NaRhTe2 [P-3m1]
functional: SCAN+rVV10
volume per atom: 24 Å^3/atom